{"compound": "Sc2Ti2Sb2N", "space_group": "I4/mmm", "method": "r2SCAN meta-GGA", "average QTAIM atomic volume of Sc [Å³]": 11.9, "average QTAIM atomic volume of Ti [Å³]": 11.0, "average QTAIM atomic volume of Sb [Å³]": 35.0, "average QTAIM atomic volume of N [Å³]": 12.4}